Calculated properties

crystal; symmetry; case; functional; remark; result
SiO2-covered Si(001) (model #3); -; "Si dangling bond (backed by three Si, a centre of the Pb family) (charge -1; 0.7 Å into the Si from the interface; nearest its centre are Si at 0.0 Å, Si at 2.3 Å and Si at 2.3 Å) in a stack"; PBEsol on HSE06 geometries; "atoms' shifts narrowly missed their lab check; one small model of the interface"; "defect-induced Si 2p BE shift without final-state effects (mean of 3 atoms 4.1 Å from the defect center, lower signed value of the 2 site types there) -0.40 eV; defect-induced Si 2p XPS binding energy shift in the initial-state approximation for the one atom of the higher-valued of 2 types located 4.1 Å from the center of the defect -0.36 eV; change in initial-state O 1s binding energy caused by the defect at one atom 4.2 Å from its centre -0.36 eV"
CpH adsorbed on Si-terminated HfSi(210) (axes b < c < a); -; -; rev-vdW-DF2; -; "shortest adsorbate-to-substrate C–Hf bond distance 2.47 angstrom; shortest adsorbate-to-substrate C–Si bond distance 1.96 angstrom; longest C–C bond in the adsorbed species 1.55 angstrom"
a-InGaZnO (In:Ga:Zn = 1:2:1); -; O atom (bonded to 1 In, 2 Ga and 1 Zn at 1.85 to 2.42 Å), undefected host, quenched structure no. 4; r2SCAN with semicore states; "such values missed their lab check; a learned potential made the glass"; ¹⁷O quadrupole coupling C_Q (eQV_zz/h) -3.47 MHz
aqueous reaction Si(OSiH3)2(NH2)-NHSiH3 + H3O⁺ (acid hydrolysis of the Si-N bond, silicon oxynitride cluster model); -; explicit solvation by 3 further H2O, 1 mol dm⁻³ etchant, by an associative mechanism; LC-ωPBE-D3(BJ)/SMD//B3LYP-D4; "this method missed its lab check; the change with temperature is unreliable; ωB97M-V's Si-N barriers are far below those from measured etch rates"; "common logarithm of the transition-state theory (TST) rate per bond per second in 1 molar etchant at 80 °C 7.3; common logarithm of the transition-state theory (TST) rate per bond per second in 1 molar etchant at 160 °C 6.4"
w-aluminium nitride; -; cadmium-on-aluminum substitution, overall spin moment 1 μB when the defect charge is 0, 0 μB when it is -1; r²SCAN; such values missed their lab check; photoluminescence linewidth at 0 K for recombination of a conduction-band electron with the defect in charge state 0 0.45 eV
bare TiN(100) surface; -; "tetrakis(dimethylamido)hafnium adsorbed on a full inhibitor layer of pyridine (bound by pyridine → C5H4N* + ½ H2; 4.5 per nm²), 1.78 nm² surface unit cell, gas-phase pressure of 10 Pa"; transition-state theory on rev-vdW-DF2//r2SCAN+rVV10; "not checked against measurements; with estimated vibrations"; log10 of the equilibrium fractional coverage by the intact molecule at 250 °C, ignoring reactions -10.6
CH3CH2OH* → CH3CHOH* + H* on ethylbenzene-precovered Ru(0001) (1.3 molecules/nm²); -; 1.59 nm² cell, PhEt: ethylbenzene; harmonic transition-state theory on rev-vdW-DF2; this method missed its lab check on clean surfaces' barriers; "lg(k_fwd/s⁻¹) at 200 °C 5.5; lg(k_fwd/s⁻¹) at 300 °C 6.8; lg(k_fwd/s⁻¹) at 400 °C 7.6; log10 of the reverse rate constant in s⁻¹ at 300 °C, per site at unit coverages 5.2"
N on O's site in amorphous In-Ga-Zn oxide (In:Ga:Zn = 1:1:2); -; Fermi level at the conduction band minimum, against ½N2 and ½O2; DD-PBE0; "a learned potential made the glass; not checked against measurements, and a related check on crystals missed; a single hole may be bound too weakly"; σ(E_f) over sites, q = 0 0.20 eV
monoclinic gallia; -; lithium at an interstitial site complexed with a nitrogen-on-oxygen substitution, lowest-energy structure taken separately for each charge; HSE06; not checked against measurements; "ΔE_f (q = 0) at a hydrostatic volume change ΔV/V_0 = -1.5% 154 meV; ΔE_f (q = 0) at a hydrostatic volume change ΔV/V_0 = +1.5% -146 meV; change in defect formation energy at -2% biaxial strain in the (001) plane for charge state 0 444 meV; change in defect formation energy at +2% biaxial strain in the (001) plane for charge state 0 -376 meV; formation energy relative to the unstrained crystal at -1% strain under [100] uniaxial stress, defect charge 0 121 meV; formation energy relative to the unstrained crystal at +1% strain under [100] uniaxial stress, defect charge 0 -122 meV"
bilayer of MoSSe (S-Mo-Se from the bottom) in AbA CbC stacking; -; stacking order: bottom → top, anions: uppercase; rev-vdW-DF2; not checked against measurements; "absolute VBM position (referenced to the vacuum above) -4.769 eV; CBM energy referenced to the top-surface vacuum level -3.852 eV"
aqueous cleavage of the Si-Si bond of Si(OSiH3)(SiH3)(OH)-SiH3 (a cluster model of silicon with oxygen) by HF2⁻; -; explicit solvation by 3 further H2O, 1 mol dm⁻³ etchant, by an associative mechanism; PBE0-D3(BJ)/SMD//B3LYP-D4; this method missed its lab check; "Gibbs free energy of association of the separated reactants into the reactant complex at 25 °C 20.4 kJ/mol; G(TS1) − ΣG(isolated reactants) at 25 °C (Si–F bond formation and 2 H transfers) 42.6 kJ/mol; Gibbs energy change from the separated reactants to the first intermediate (adduct) at 25 °C 39.0 kJ/mol; free energy of the second transition state (Si–Si bond breaking) with respect to the isolated reactants at 25 °C 55.8 kJ/mol; ΔG of the second intermediate vs. separated reactants (bond broken, new group bound to the center, 25 °C) 42.4 kJ/mol; G_rel of the 3rd TS (H transfer, T = 25 °C, zero at separated reactants) 43.8 kJ/mol"
hexagonal gallium(III) nitride; -; hydrogen-on-nitrogen substitution, 1×10²⁰ cm⁻³ neutral defects, hydrogen relaxed off-site into a vacancy–interstitial-like configuration, averaged over crystal directions; HSE06 (partly with r2SCAN force constants) + T-matrix and Boltzmann transport; "the same calculation in r2SCAN missed its lab check; from a small supercell, whose images affect the defect strongly"; "lattice contribution to the thermal conductivity at 200 K 113 W/(m·K); lattice contribution to the thermal conductivity at 400 K 69.7 W/(m·K); lattice contribution to the thermal conductivity at 600 K 52.8 W/(m·K)"
one F atom replacing one O atom in a-InGaZnO4 at a reduced density of 4.75 g/cm³; -; -; DD-PBE0; "a learned potential made the glass; not checked against measurements"; width (standard deviation) of the distribution over sites of V_O filling energies (from half a molecule of F2, charge going from 0 to +1, E_F = E_CBM) 0.42 eV
CH3CH(CH3)NCHCHNH(a) → CH3CH(CH3)NCHCHN(a) + H(a) on NiSi(111)-Ni/Si; -; -; optB88-vdW//rev-vdW-DF2; the same calculation in rev-vdW-DF2 missed its lab check; transition-state energy relative to the gas-phase reactant -2.33 eV
Si(100) 2×1 with both atoms of every dimer bearing one F; -; "etch step (*Ge)2SiF2 + HF(g) → (*Ge)SiF3 + *GeH (HF breaking the Si-Ge back bond; once the site has reacted with 1 F2; Ge in place of three of the site's Si neighbours), 1.18 nm² surface cell"; HSE06-D3(BJ)//r2SCAN+rVV10 with a ωB97M-V cluster correction; not checked against measurements; "adsorption energy of the unreacted molecule (negative = exothermic) -0.29 eV; energy of the product relative to the separated reactants -1.09 eV"
amorphous SiO2 with 4.1×10¹⁴ OH/cm²; -; "reaction O-H* + Ru(EtCp)2 → O-Ru(EtCp)* + EtCpH (Ru(EtCp)2 = bis(ethylcyclopentadienyl)ruthenium) at a full inhibitor layer of hexamethyldisilazane (bound by SiMe3(NHSiMe3) + H* → SiC3H9* + SiC3H11N; 2.8 per nm²), less one molecule per cell,, 1.45 nm² surface unit cell, gas-phase pressure of 10 Pa"; transition-state theory on rev-vdW-DF2//r2SCAN+rVV10; "not checked against measurements; one patch of a glass that a learned potential made; the slab has a lower form; with estimated vibrations"; "Arrhenius activation energy of the surface reaction starting from the adsorbed state at 250 °C 2.30 eV; log10 k_fwd (k_fwd in s⁻¹, adsorbed reactant) at 250 °C -11.0; log10(k_rev/s⁻¹) at 250 °C 5.8; −k_B d ln k_des/d(1/T) of the gaseous product at 250 °C 1.01 eV; lg(k_des/s⁻¹) for gaseous product desorption, T = 250 °C 8.0; log10 of the reaction probability at 250 °C -24.0"
SiO2 on diamond(111); -; "O atom (bonded to 1 C at 1.41 Å and 1 Si at 1.61 Å with an angle of 115°; 0.7 Å into the amorphous SiO2 from the interface) in a stack"; r2SCAN ΔSCF on HSE06 geometries; "atoms' shifts narrowly missed their lab check; one small model of the interface"; O 1s core-level shift with respect to the mean binding energy in the a-SiO2 interior -1.44 eV
a-InGaZnO (In:Ga:Zn = 4:2:3); -; "Zn atom (bonded to 4 O; 3.91 Å from the defect) at interstitial H (charge -1; as a hydroxyl; nearest metals Ga at 2.4 Å, Zn at 2.6 Å, Zn at 2.8 Å, In at 2.9 Å and Ga at 3.0 Å)"; r²SCAN; "such values missed their lab check; a learned potential made the glass; metals trap two of the electrons, and in HSE06 such forms are almost never as stable as charge +1"; "⁶⁷Zn C_Q -13.7 MHz; asymmetry η_Q of the quadrupole coupling tensor 0.69"
gas-phase reaction TiEt(NMe2)3 → Ti(NMe2)3 + Et; -; -; CCSD(T)//PBE0-D3(BJ); -; bond dissociation enthalpy, ΔH_298 265.2 kJ/mol
NbOsTe4; Pmn21; relaxed using the r2SCAN functional, a the shortest axis and c the longest; PBEsol; without dispersion, so weakly bound layers or chains may lie too far apart; ballistic conductance per unit area across the (111) plane 0.188 ×10¹⁵ S/m²
amorphous MoO3 with 4.1 OH/nm² (model of the native oxide on Mo); -; inhibitor layer of butanal (bound by butanal → C4H8O*), 1.46 nm² supercell; rev-vdW-DF2//r2SCAN+rVV10; "r2SCAN+rVV10 missed its lab check on layers' densities and losses; one patch of a glass that a learned potential made; some protons have moved; this layer may not form"; saturation coverage θ_sat (filled until no sites remain or further molecules gain over 0.5 eV less than the first) 4.8 molecules per nm²
isolated neutral F–V diatomic system; -; most stable electronic state found within the spin-unrestricted approach; scalar-relativistic MP2; unlike r2SCAN's; "net unpaired electron count at an internuclear distance of 0.5 Å 2; net unpaired electron count at an internuclear distance of 1.3 Å 2"
the gas-phase dissociation ZrO(OH)⁻ → ZrO + OH⁻; -; -; ωB97M-V//ωB97X-D3(BJ); "not checked against measurements; a ground state's spin is unsure; spin-contaminated"; fragmentation energy at 0 K 4.62 eV
rutile germanium oxide; -; oxygen-site vacancy complexed with a fluorine-on-oxygen substitution, at the energy minimum of the migration path; r²SCAN; "the pair may not be bound; a rival form or path lies close; not checked against measurements"; "min eig(P_ij), elastic dipole tensor, q = +3, E_F − E_VBM = 0 (positive for expansion) -6.7 eV; median eigenvalue of P_ij for q = +3 and E_F = E_v (positive = lattice expansion) 11.1 eV; largest principal value of the elastic dipole tensor in charge state +3 with the Fermi level at the VBM (positive for lattice expansion) 24.8 eV"